trigonal Pt3Sb4Se2 in P31m was studied in r2SCAN+rVV10, where its rigidity modulus equals 27 GPa and its modulus of elasticity equals 73 GPa.